DFT results

- α-cristobalite SiO2(101) with 4.9 single silanols per nm², surface O atom (bonded to H and Si, and to Mg of the adsorbate; 0.1 Å above the adsorbate-free surface's top heavy atom) beside intact adsorbed Mg(EtCp)2, coverage 0.61 per nm²: PBEsol ΔSCF on r2SCAN+rVV10 geometries (remark: its lab check passed, but had no case like this) E_B(O 1s) (adsorbate-free surface E_vac = 0, calibrated to one experimental line) 538.59 eV, XPS chemical shift of O 1s from the substrate component 0.65 eV
- amorphous InGaZnO4 of low density (4.75 g/cm³), O atom (neighbours Ga at 1.84 Å (which has 4 O), Zn at 1.89 Å (3 O), In at 2.09 Å (4 O); 2.82 Å from the defect) at an O vacancy (charge +2; the missing O was bonded to 1 In, 1 Ga and 1 Zn; nearest metals In at 2.3 Å, Zn at 2.4 Å, Ga at 2.7 Å, Zn at 2.9 Å and Zn at 3.5 Å): r2SCAN with half a core hole (remark: such values missed their lab check; a learned potential made the glass; includes a lasting rearrangement of the glass) O K-edge absorption onset shift relative to the same atom without the defect 0.18 eV, ΔE_centroid (O K-edge XAS, relative to the same atom without the defect) -0.04 eV